Calculated properties

Compound  Symmetry  System  Method  Remark  Result
outward O diffusion at the Si/Ti-terminated (131) facet of C54-TiSi₂  -  axes a < b < c, the most weakly bound atom of an adsorbed layer of 5.4 O atoms/nm² (4 per cell), with the others left on the surface, from its most stable site 2.15 to 4.3 Å deep to that up to 2.15 Å deep  RPBE + harmonic transition-state theory on rescaled rev-vdW-DF2 geometries and vibrations  not checked against measurements  log₁₀ rate constant (s⁻¹) at 200 °C 12.3; log₁₀ rate constant (s⁻¹) at 300 °C 12.4; log₁₀ rate constant (s⁻¹) at 400 °C 12.5
ZrO₂:(Zn,W) in the polar Pca2₁ phase, on 3.12% and 3.12% of cation sites respectively  -  zero pressure, one Zr₃₀ZnWO₆₄ SQS  HSE06 on r²SCAN+rVV10 geometries  not checked against measurements  calculated band gap E_g (counting any defect levels) 3.9 eV
OH-terminated α-Al₂O₃(0001) with terminal and bridging OH densities of 5.1 and 5.1 nm⁻², respectively  -  Hf atom (in C9H24HfN3; bonded to 3 N, and to O of the surface) of the adsorbed product of the step O-H* + Hf(NEtMe)4 → O-Hf(NEtMe)3* + HNEtMe, adsorbed at an areal density of 0.73/nm²  r²SCAN on r²SCAN+rVV10 geometries  the product may have lower forms  net Bader charge of the hafnium atom in the ground state 2.37 e; final-state Bader charge of Hf, including the core-hole charge 2.40 e; adsorbate's uptake of Bader electrons in response to core ionisation (overstates the charge transfer) 0.19
the gas-phase ion-pair formation e⁻ + Pt(CO)2(NMe3) → Pt(CO)2⁻ + NMe3⁺ + e⁻  -  -  ωB97M-V//ωB97X-D3(BJ)  not checked against measurements  E_th (thermochemical, 0 K) 7.51 eV
S-substituted reconstructed clean monoclinic HfO₂(001), with 11.4 S per nm² on O sites  -  recoil ejection of S from the surface, S sitting 1.84 Å below the top atom, 6-fold coordinated to substrate Hf, one run after a 10.09 eV kick straight out along the normal, lateral cell area 1.06 nm², 0 K  r²SCAN molecular dynamics  -  vertical rise Δz of S at 6.99 fs 0.54 Å; vertical rise Δz of S at 14.35 fs 1.08 Å; vertical rise Δz of S at 21.02 fs 1.52 Å; vertical rise Δz of S at 30.2 fs 2.05 Å; vertical rise Δz of S at 41.37 fs 2.58 Å; vertical rise Δz of S at 52.92 fs 3.00 Å
amorphous indium gallium oxide with an atomic In:Ga ratio of 3:1  -  In atom (bonded to 6 O; 4.00 Å from the defect) at interstitial H (charge -1; as a hydroxyl; nearest metals In at 2.5 Å, In at 2.6 Å, In at 2.8 Å, In at 3.0 Å and In at 3.3 Å)  DFT-r2SCAN  not checked against measurements; a learned potential made the glass; it may ionize in a larger cell; metals trap two of the electrons, and in HSE06 such forms are almost never as stable as charge +1; without the cell's charged background, about 0.2 eV higher per unit of positive charge; with the core hole its sign may differ  ΔE_B(In 1s, initial state) with respect to the pristine-film In average -0.59 eV; ΔE_B(In 1s, initial state) with respect to the same site in the defect-free cell -0.39 eV
4H-silicon carbide  -  carbon–phosphorus defect pair (CSi–PSi), 4H polytype, charge -1, C1 symmetry, local vibrational mode: the only one found about its light atoms, mainly a stretch of C-P  RPBE at r²SCAN's lattice  further local modes may be missing; may lie within the host's longitudinal optical band  harmonic wavenumber 994 cm⁻¹
platinum  Fm3̄m  Cr solute atom at an Pt lattice site, coherent TB on (111),  RPBE on r²SCAN geometries  not checked against measurements  segregation energy at the site closest to the fault plane (negative = bound) 0.044 eV; ΔE_seg (most favorable site near the fault, negative = segregation favored) -0.023 eV
a-InGaZnO₄ cooled at a rate of 3 × 10¹² K/s  -  Ga atom (with a share of the trapped electrons; neighbours O at 1.85, 1.93 and 2.03 Å; nearest metal Ga at 2.54 Å; 1.59 Å from the defect) at an O vacancy with one H 2.2 Å away (charge -1; as H on metal; the missing O was bonded to 2 Ga and 1 Zn; the metals nearest to the vacant site are Ga at 1.6 Å, Ga at 1.6 Å, Zn at 2.1 Å, Ga at 3.2 Å and Zn at 3.4 Å)  DFT-r2SCAN  such values missed their lab check; a learned potential made the glass; metals trap two of the electrons, and in HSE06 such forms are almost never as stable as charge +1  gallium-71 quadrupolar coupling C_Q -28.0 MHz; η (EFG) 0.55
AlN  P63mc  cleavage on the (0001) plane, wurtzite structure, with a stepped cut in a cell of 6.21 × 6.21 Å at 60°  r²SCAN+rVV10 on r²SCAN geometries  not checked against measurements; may depend on the slab's thickness  ideal work of separation to form two relaxed surfaces in the most favorable configuration found with r2SCAN 6.41 J m⁻²
first transition state in the aqueous oxidation of the Si-H bond of SiH2(OH)-H by H2O2  -  3 further explicit waters, etchant at 1 mol/L, multistep oxidation; at this point: Si-O forms and 2 H transfers  B3LYP-D4/C-PCM  -  Si–H distance to the leaving group 1.493 Å; magnitude of the imaginary vibrational frequency 449 cm⁻¹; forming Si–O bond distance 1.910 Å; angle of the bond being formed to the leaving-group bond 88 degrees
clean (110) surface of tungsten  -  Cl atom (in BCl2; bonded to B, and to 2 W of the surface) of the adsorbed product of the step BCl3 → BCl2* + Cl*, adsorbed at an areal density of 0.88/nm²  r²SCAN ΔSCF on r²SCAN+rVV10 geometries  its lab check passed, but had no case like this; the product may have lower forms  Cl 2p3/2 binding energy (referenced to the Fermi level, calibrated to one measured line) 199.93 eV
Mo3Al  Pm-3n  Pt migration by the vacancy mechanism, on Mo's site, paired with a vacancy of Mo, rich limits set by the pure elements or spontaneous vacancies, ignoring other compounds  DFT-r2SCAN  this method missed its lab check; an upper bound; diffusion in real samples may be far faster  activation energy for diffusion including vacancy formation in the molybdenum-rich limit 5.84 eV; activation energy for diffusion including vacancy formation in the aluminum-rich limit 5.50 eV
amorphous phase of In-Ga-Zn-O with 1:2:1 cation stoichiometry  -  O atom (bonded to 1 In, 1 Ga and 1 Zn at 1.85 to 2.18 Å), pristine, quenched model 8  DFT-r2SCAN  such values missed their lab check; a learned potential made the glass  ¹⁷O quadrupole coupling C_Q (eQV_zz/h) 6.09 MHz; η (EFG) 0.78
the gas-phase protolysis TiF4 + CH3C(O)OH → Ti(CH3C(O)O)F3 + HF  -  -  transition-state theory with Eckart tunneling on PBE0-D3(BJ)//ωB97X-D3(BJ)  the same calculation in ωB97M-V missed its lab check on rates  log10 of the high-pressure-limit rate constant (cm³ molecule⁻¹ s⁻¹) at 100 °C -17.6; log10 of the high-pressure-limit rate constant (cm³ molecule⁻¹ s⁻¹) at 200 °C -16.8; log10 of the high-pressure-limit rate constant (cm³ molecule⁻¹ s⁻¹) at 300 °C -16.3; log10 of the high-pressure-limit rate constant (cm³ molecule⁻¹ s⁻¹) at 400 °C -16.0
low-cristobalite SiO₂(101) (single-silanol coverage: 4.9 nm⁻²)  -  band of the Si-Si stretch of Si bonded to three Cl and Si (mixed with the symmetric Si-Cl stretch of Cl bonded to Si; one mode per cell) at the reacting site after the step O-SiMe3* + Si2Cl6 → O-Si(SiCl3)Cl2* + SiMe3Cl (earlier: SiMe3(NMe2) binds at O-H and loses NMe2 as HNMe2; SiCl3 = trichlorosilyl), 1.6 nm² surface cell  DFT-PBEsol  not checked against measurements; the product may have lower forms  infrared intensity I_⊥ (per cell, field perpendicular to the surface plane) 0.1 km/mol
adsorbate-free RuAl(110)  -  ordered monolayer of the carboxylic acid C7HF5O2 (R-COOH → RCOO* + ½ H2, R = pentafluorophenyl), 2.66 molecules/nm², 1 per cell  optB88-vdW on rev-vdW-DF2 geometries  not checked against measurements; r2SCAN+rVV10's magnetism here may be an artefact; noisy by about 0.05 eV  substrate work function before coating 4.91 eV
surface reaction Rh(CH₂CHCH₂)₃* + O* ⟶ Rh(CH₂CHCH₂)₂* + CH₂CH(CH₂)O* on the Rh(100) slab  -  -  harmonic transition-state theory on RPBE//rev-vdW-DF2  a bond is so stretched that an adsorbate may be little more than its pieces; the barrier may be far too high, as the path may not begin at the reactant's lowest pose; the path may not begin at the reactant's pose; DFT didn't follow the whole path  log10 of the forward reaction rate per site in s⁻¹ at unit coverages and 200 °C -0.4; log10 of the forward reaction rate per site in s⁻¹ at unit coverages and 300 °C 1.8; log10 of the forward reaction rate per site in s⁻¹ at unit coverages and 400 °C 3.3
α-AlF₃(011̄2) with an added AlF₃ monomer  -  ligand transfer F* + Al(NMe2)3 → NMe2* + AlF(NMe2)2, which hands NMe2 to the added Al atom (originally bonded to 5 F), 1.92 nm² supercell  rev-vdW-DF2//r²SCAN+rVV10  not checked against measurements; the product has a lower form  ΔE_rxn (separated reactants → separated products) -0.05 eV
bare Cu(100)  -  C atom (bonded to 2 H and 2 C; one of 2 alike) of intact adsorbed Ru(EtCp)2, coverage 0.99 per nm²  r²SCAN ΔSCF on r²SCAN+rVV10 geometries  not checked against measurements; partly dissociated, with a bond stretched by over 18%  core-level C 1s binding-energy shift (relative to C bonded to 2 H and 2 C in gaseous Ru(EtCp)2, after adding the adsorbate-free surface's work function) -0.69 eV; initial-state part of the C 1s shift (relative to C bonded to 2 H and 2 C in gaseous Ru(EtCp)2, after adding the adsorbate-free surface's work function) 1.38 eV; final-state (screening) part of the C 1s shift (relative to C bonded to 2 H and 2 C in gaseous Ru(EtCp)2, after adding the adsorbate-free surface's work function) -2.07 eV
a free-standing (201) film of 8 cation layers cut from antipolar orthorhombic (Pbca) Hf0.5Zr0.5O2  -  indexed on a 10.0 × 5.2 × 5.1 Å cell, Hf and Zr in alternate planes, with 3 H2O taken up on each face per 75 Å² cell  one-shot HSE06 on r²SCAN+rVV10 orbitals and geometries  not checked against measurements  formation energy relative to monoclinic P21/c bulk and gas-phase H₂O at 0 K 188.6 meV per cation; parent-crystal ΔE vs. bulk monoclinic (P21/c) 54.8 meV per cation
α-quartz germanium dioxide  -  silicon–silicon defect pair (SiGe–SiGe), charge 0, C1 symmetry, local vibrational mode: the 7th highest of 16, shared by the defect's Si and Si, in a phonon gap  DFT-r2SCAN  -  fraction of the mode's kinetic energy on one of the two Si atoms of the defect 0.32; proportion of the vibrational mode's kinetic energy carried by the other atom of the defect's Si pair 0.30; fractional contribution to the mode's kinetic energy from the largest contributor of 3 oxygen atoms 1.62 Å from the defect's silicon 0.16; fractional contribution to the mode's kinetic energy from the largest contributor of 3 oxygen atoms 1.63 Å from the defect's silicon 0.05; fraction of the mode's kinetic energy on an O atom 1.62 Å from the defect's Si (2nd largest fraction among 3 such atoms) 0.04; mode kinetic energy fraction on O at 1.62 Å from the defect Si atom (3rd highest value among 3 such neighbors) 0.03
gas-phase ligand-exchange intermediate (reactants MoH(O)₂Cl + BH₃, products MoH₂(O)₂ + BH₂Cl)  -  singlet state, old and new bonds both present  PBE0-D3(BJ)//ωB97X-D3(BJ)  not checked against measurements  298 K enthalpy referenced to the isolated reactants -85.6 kJ/mol
gas-phase dissociative electron attachment e⁻ + WCl5(OSiMe3) → WCl5⁻ + OSiMe3  -  -  r²SCAN-D4//ωB97X-D3(BJ)  not checked against measurements  E_th (thermochemical, 0 K) 0.56 eV